First-principles data

## amorphous SiO2 with 4.1 OH per nm², reaction O-H* + Hf(NEtMe)4 → O-Hf(NEtMe)3* + HNEtMe (Hf(NEtMe)4 = tetrakis(ethylmethylamido)hafnium) at a full inhibitor layer of butylphosphonic acid (bound by BuPO3H2 + OH* → PC4H10O3* + H2O; 3.4 per nm²), 1.45 nm² cell, gas at 10 Pa
transition-state theory on HSE06-D3(BJ)//r²SCAN+rVV10 results
remark: not checked against measurements; from a constrained structure, not a true saddle; one patch of a glass that a learned potential made; the final products' energy is unknown; the slab has a lower form; with estimated vibrations
log10 of the net rate per site in s⁻¹ at 150 °C, for this reaction in the absence of competing ones: -66.7
log10 of the net rate per site in s⁻¹ at 250 °C, for this reaction in the absence of competing ones: -55.5
log10 of the net rate per site in s⁻¹ at 350 °C, for this reaction in the absence of competing ones: -47.8

## clean (110) facet of Mo, reaction MoO2(acac)2 → C10H13MoO6* + H* (by C-H scission; MoO2(acac)2 = bis(acetylacetonato)dioxomolybdenum), surface cell area 1.54 nm², p = 10 Pa
transition-state theory on rev-vdW-DF2//r²SCAN+rVV10 results
remark: this method missed its lab check on sticking probabilities; other bonds change too; the adsorbed molecule has a nearly broken bond
log10 of the net rate per site in s⁻¹ at 150 °C, for this reaction in the absence of competing ones: 4.2
log10 of the net rate per site in s⁻¹ at 250 °C, for this reaction in the absence of competing ones: 4.1
log10 of the net rate per site in s⁻¹ at 350 °C, for this reaction in the absence of competing ones: 4.1
log10 of the net rate per site in s⁻¹ at 450 °C, for this reaction in the absence of competing ones: 4.0

## NH2/NH-terminated amorphous Si3N4 (4.3 NH2/nm², 4.3 NH/nm²), reaction N-H* + HfI4 → N-HfI3* + HI, surface cell area 1.16 nm², p = 10 Pa
transition-state theory on HSE06-D3(BJ)//r²SCAN+rVV10 results
remark: r2SCAN+rVV10 missed its lab check on sticking probabilities; includes a surface proton's move; its edge-sharing tetrahedra may be unusually reactive; one patch of a glass that a learned potential made; other bonds change too; the adsorbed by-product has given its proton to another atom; the slab has a lower form
log10 of the net rate per site in s⁻¹ at 150 °C, for this reaction in the absence of competing ones: -1.1
log10 of the net rate per site in s⁻¹ at 250 °C, for this reaction in the absence of competing ones: 1.4
log10 of the net rate per site in s⁻¹ at 350 °C, for this reaction in the absence of competing ones: 3.0
log10 of the net rate per site in s⁻¹ at 450 °C, for this reaction in the absence of competing ones: 3.7

## a-Al2O3 (7.2 OH/nm²), reaction [C5H7O2]* + Ru(tmm)(CO)3 → [C5H7O2]Ru(tmm)(CO)2* + CO (Ru(tmm)(CO)3 = tricarbonyl(trimethylenemethane)ruthenium) at a full inhibitor layer of acetylacetone (enol) (bound by Hacac + OH* → C5H7O2* + H2O; 3.6 per nm²), surface cell area 1.11 nm², p = 10 Pa
transition-state theory on r²SCAN+rVV10 results
remark: not checked against measurements; an unconfirmed saddle; one patch of a glass that a learned potential made; the slab has a lower form; with estimated vibrations
log10 of the net rate per site in s⁻¹ at 150 °C, for this reaction in the absence of competing ones: -17.1
log10 of the net rate per site in s⁻¹ at 250 °C, for this reaction in the absence of competing ones: -14.1
log10 of the net rate per site in s⁻¹ at 350 °C, for this reaction in the absence of competing ones: -12.1

## clean (110) facet of W, reaction Mo(PhEt)2 → C16H19Mo* + H* (by C-H scission; Mo(PhEt)2 = bis(ethylbenzene)molybdenum) at a full inhibitor layer of butylphosphonic acid (bound by BuPO3H2 → PC4H10O3* + ½ H2; 5.4 per nm²), less one molecule per cell,, surface cell area 1.48 nm², p = 10 Pa
transition-state theory on r²SCAN+rVV10 results
remark: not checked against measurements; an unconfirmed saddle; assumes that the H is carried off; the reference layer relaxed to a lower form; with estimated vibrations
log10 of the net rate per site in s⁻¹ at 150 °C, for this reaction in the absence of competing ones: -19.8
log10 of the net rate per site in s⁻¹ at 250 °C, for this reaction in the absence of competing ones: -16.6
log10 of the net rate per site in s⁻¹ at 350 °C, for this reaction in the absence of competing ones: -14.4

## amorphous HfO2 with 6.7 OH per nm², reaction Hf(NMe2)4 → HfC8H24N4(H)* (in which the surface's O-H bond parts, with what it took from the surface in brackets; Hf(NMe2)4 = tetrakis(dimethylamido)hafnium) at a full inhibitor layer of butylphosphonic acid (bound by BuPO3H2 + OH* → PC4H10O3* + H2O; 3.3 per nm²), less one molecule per cell,, 1.19 nm² cell, gas at 10 Pa
transition-state theory on HSE06-D3(BJ)//r²SCAN+rVV10 results
remark: not checked against measurements; from a constrained structure, not a true saddle; one patch of a glass that a learned potential made; the product can fall back, so it assumes a further step that takes 1 s; with estimated vibrations
log10 of the net rate per site in s⁻¹ at 150 °C, for this reaction in the absence of competing ones: -3.3
log10 of the net rate per site in s⁻¹ at 250 °C, for this reaction in the absence of competing ones: -6.7
log10 of the net rate per site in s⁻¹ at 350 °C, for this reaction in the absence of competing ones: -8.9

## bare Ru(0001), reaction [C5H7O2]* + HfCp2Cl2 → Cl* + [C5H7O2]Hf(C5H5)2Cl* (HfCp2Cl2 = dichlorobis(cyclopentadienyl)hafnium) at a full inhibitor layer of acetylacetone (enol) (bound by Hacac → C5H7O2* + ½ H2; 2.5 per nm²), 1.57 nm² cell, gas at 10 Pa
transition-state theory on rev-vdW-DF2//r²SCAN+rVV10 results
remark: not checked against measurements; an unconfirmed saddle; the product can fall back, so it assumes a further step that takes 1 s; with estimated vibrations
log10 of the net rate per site in s⁻¹ at 150 °C, for this reaction in the absence of competing ones: -4.3
log10 of the net rate per site in s⁻¹ at 250 °C, for this reaction in the absence of competing ones: -4.1
log10 of the net rate per site in s⁻¹ at 350 °C, for this reaction in the absence of competing ones: -5.4